## Au6In2Sn (100) surface [C2/m, #12], 4.3 Å thick film
HSE06 results
remark: doubtful: it includes the strain energy of another functional's geometry
surface energy: 0.7 J/m²